At the HSEsol+SOC level, HfTiSi [P4/nmm] shows an electronic DOS in a window of about ±0.2 eV centered on the Fermi energy of 0.646 states/eV per atom.
At the r²SCAN level, the (110) surface of WCr4 [I4/m] (4.6 Å film) shows an electronic DOS in a window of about ±0.2 eV centered on the Fermi energy of 1.075 states/eV per atom.
According to SCAN+rVV10, LaCoAl(100) [#14] (film thickness 9.4 Å) has an electronic DOS in a window of about ±0.2 eV centered on the Fermi energy of 0.790 states/eV per atom.
According to MVS, Ni₄Al(001) [#87] (film thickness 5.3 Å) has an electronic DOS in a window of about ±0.2 eV centered on the Fermi energy of 1.605 states/eV per atom.
According to HSE06+D3(BJ), an isolated sheet of Ta₂CrS₆ [#12] (2L) has an electronic DOS in a window of about ±0.2 eV centered on the Fermi energy of 0.214 states/eV per atom, a spin polarization near the Fermi level of -47.17 % and a largest local spin magnetic moment μ_spin of 2.822 μB.
According to PBEsol, LaNi₃Zn₂(110) [#63] (film thickness 12.2 Å) has an electronic DOS in a window of about ±0.2 eV centered on the Fermi energy of 0.671 states/eV per atom.
At the HSEsol level, V₃Mo(110) [#63] (film thickness 14.6 Å) shows an electronic DOS in a window of about ±0.2 eV centered on the Fermi energy of 0.903 states/eV per atom.
At the r2SCAN+SOC level, Pd₆Ag₂B(111) [#225] (film thickness 13.9 Å) shows an electronic DOS in a window of about ±0.2 eV centered on the Fermi energy of 0.385 states/eV per atom.
At the HISS level, YFe₄As₂(100) [#136] (film thickness 7.1 Å) shows an electronic DOS in a window of about ±0.2 eV centered on the Fermi energy of 0.208 states/eV per atom, a spin polarization near the Fermi level of -10.84 % and a largest local spin magnetic moment μ_spin of 3.026 μB.
According to r²SCAN, CoPtCu₄(101̄0) [#164] (film thickness 9.0 Å) has an electronic DOS in a window of about ±0.2 eV centered on the Fermi energy of 0.519 states/eV per atom, a spin polarization near the Fermi level of -29.05 % and a largest local spin magnetic moment μ_spin of 2.018 μB.
At the PBEsol level, a (101)-oriented film of ZrCo₂Ni₄ (≈11-Å-thick layer with the outermost Ni substituted by Pd, indices in the ordered crystal's lattice basis) shows an electronic DOS in a window of about ±0.2 eV centered on the Fermi energy of 1.125 states/eV per atom, a spin polarization near the Fermi level of -44.57 % and a largest local spin magnetic moment μ_spin of 1.678 μB.
At the r2SCAN+D3(BJ) level, CaY2As2 [P4/mbm] shows an electronic DOS in a window of about ±0.2 eV centered on the Fermi energy of 0.218 states/eV per atom.
At the r2SCAN+rVV10 level, PtAuAg₂ [#166] shows an electronic DOS in a window of about ±0.2 eV centered on the Fermi energy of 0.329 states/eV per atom and an average Fermi velocity of 10.06 10⁵ m/s.
At the PBEsol level, W₂Mo₈Cr(100) [#12] (film thickness 15.3 Å) shows an electronic DOS in a window of about ±0.2 eV centered on the Fermi energy of 0.784 states/eV per atom.
At the HSE06 level, YbPb(110) [#123] (film thickness 5.0 Å) (remark: doubtful) shows an electronic DOS in a window of about ±0.2 eV centered on the Fermi energy of 0.383 states/eV per atom.
At the HISS+SOC level, CaYPt₂(110) [#123] (film thickness 7.3 Å) (remark: doubtful) shows an electronic DOS in a window of about ±0.2 eV centered on the Fermi energy of 0.450 states/eV per atom.
According to SCAN+rVV10, TiCoNiZn(100) [#119] (film thickness 7.7 Å) has an electronic DOS in a window of about ±0.2 eV centered on the Fermi energy of 0.746 states/eV per atom.
According to vdW-DF-cx, a (110)-oriented film of ZrAg₄ (≈14-Å-thick layer, film plane {210} in the underlying cubic frame) has an electronic DOS in a window of about ±0.2 eV centered on the Fermi energy of 0.414 states/eV per atom.
At the r2SCAN+rVV10 level, the (010) surface of HfZrCoSi2 [C2/m] (7.7 Å film) shows an electronic DOS in a window of about ±0.2 eV centered on the Fermi energy of 0.833 states/eV per atom.
At the r²SCAN level, ZrNiGe(101̄0) [#186] (film thickness 3.5 Å) shows an electronic DOS in a window of about ±0.2 eV centered on the Fermi energy of 1.511 states/eV per atom.
At the LDA level, L12 MnPt₃(311) [#221] (film thickness 3.5 Å) shows an electronic DOS in a window of about ±0.2 eV centered on the Fermi energy of 1.113 states/eV per atom, a spin polarization near the Fermi level of 18.46 % and a largest local spin magnetic moment μ_spin of 4.093 μB.
At the rev-vdW-DF2 level, Y₆BSe₃S₂(010) [#12] (film thickness 17.6 Å) shows an electronic DOS in a window of about ±0.2 eV centered on the Fermi energy of 0.444 states/eV per atom.
At the r2SCAN+SOC level, Nb₂CN(112̄0) [#156] (film thickness 4.6 Å) shows an electronic DOS in a window of about ±0.2 eV centered on the Fermi energy of 0.473 states/eV per atom.
According to r²SCAN, YRhIn(101̄0) [#189] (film thickness 12.8 Å) has an electronic DOS in a window of about ±0.2 eV centered on the Fermi energy of 0.686 states/eV per atom.
At the HSE06 level, the (10-10) surface of Fe5Si [P-3m1] (10.2 Å film) shows an electronic DOS in a window of about ±0.2 eV centered on the Fermi energy of 0.301 states/eV per atom, a spin polarization near the Fermi level of -15.36 % and a largest local spin magnetic moment μ_spin of 3.053 μB.
According to PBEsol, CuP₄(010) [#14] (film thickness 9.7 Å) (remark: doubtful) has an electronic DOS in a window of about ±0.2 eV centered on the Fermi energy of 0.339 states/eV per atom.
According to HSE06, the (110) surface of Hf2TiNi [P4/mmm] (8.8 Å film) has an electronic DOS in a window of about ±0.2 eV centered on the Fermi energy of 0.811 states/eV per atom.
According to PBEsol, Pd₈Au(100) [#139] (film thickness 12.4 Å) (remark: doubtful) has an electronic DOS in a window of about ±0.2 eV centered on the Fermi energy of 2.115 states/eV per atom.
According to r2SCAN+rVV10, HfTaNiSi₂(010) [#12] (film thickness 5.7 Å) has an electronic DOS in a window of about ±0.2 eV centered on the Fermi energy of 0.762 states/eV per atom.
At the HSE12s level, Ti3Cu2Ga [P4/mmm] shows an electronic DOS in a window of about ±0.2 eV centered on the Fermi energy of 0.804 states/eV per atom.
At the HSE06 level, a (110)-oriented film of Sr₂CaMg₃ (≈9-Å-thick layer with the outermost Ca substituted by Na, indices in the ordered crystal's lattice basis) shows an electronic DOS in a window of about ±0.2 eV centered on the Fermi energy of 0.743 states/eV per atom.
At the r2SCAN+D3(BJ)+SOC level, MgZrPtPd(110) [#216] (film thickness 6.9 Å) (remark: doubtful) shows an electronic DOS in a window of about ±0.2 eV centered on the Fermi energy of 0.664 states/eV per atom.